Computed values

Rb₂Y₄Cu₄S₉ [#12] | r2SCAN meta-GGA | electron density of states mass 1.4 m_e | effective density of conduction states at 300 K 4e+19 per cm³ | distance to the next conduction band 0.69 eV | hole mass 1.4 m_e | hole density of states mass 1.7 m_e | effective density of valence states at 300 K 5.3e+19 per cm³
Ba₃CdTc₂O₉ [#164] | r2SCAN meta-GGA | electron density of states mass 5.2 m_e | effective density of conduction states at 300 K 3e+20 per cm³ | distance to the next conduction band of its spin 0.01 eV | hole mass 3.6 m_e | hole density of states mass 8.2 m_e | effective density of valence states at 300 K 5.9e+20 per cm³
KRhCdH6 [P312] | r2SCAN meta-GGA | electron density of states mass 1.4 m_e | effective density of conduction states at 300 K 4.1e+19 per cm³ | distance to the next conduction band 1.67 eV | hole mass 1.0 m_e | hole density of states mass 1.7 m_e | effective density of valence states at 300 K 5.6e+19 per cm³
triclinic Na₄P₄O₁₂·4H₂O | r2SCAN meta-GGA | electron density of states mass 0.55 m_e | effective density of conduction states at 300 K 1e+19 per cm³ | distance to the next conduction band 1.82 eV | hole mass 22 m_e | hole density of states mass 13 m_e | effective density of valence states at 300 K 1.1e+21 per cm³
RaPoI [#71] | r2SCAN+rVV10 | electron density of states mass 2.2 m_e | effective density of conduction states at 300 K 8.4e+19 per cm³ | distance to the next conduction band 1.75 eV | hole mass 1.2 m_e | hole density of states mass 2.3 m_e | effective density of valence states at 300 K 8.7e+19 per cm³
Sr₂NiH₅ [#107] | r2SCAN meta-GGA | electron density of states mass 1.1 m_e | effective density of conduction states at 300 K 3.1e+19 per cm³ | distance to the next conduction band of its spin 1.41 eV | hole mass 2.4 m_e | hole density of states mass 6.3 m_e | effective density of valence states at 300 K 3.9e+20 per cm³
Cs₃Ca₂PbF₉ [#164] | r2SCAN meta-GGA | electron density of states mass 1.1 m_e | effective density of conduction states at 300 K 2.7e+19 per cm³ | distance to the next conduction band 0.07 eV | hole mass 20 m_e | hole density of states mass 16 m_e | effective density of valence states at 300 K 1.7e+21 per cm³
RbPb₂IO₆ [#14] | r2SCAN meta-GGA | electron density of states mass 2.2 m_e | effective density of conduction states at 300 K 8.2e+19 per cm³ | distance to the next conduction band 0.00 eV | hole mass 2.5 m_e | hole density of states mass 3.0 m_e | effective density of valence states at 300 K 1.3e+20 per cm³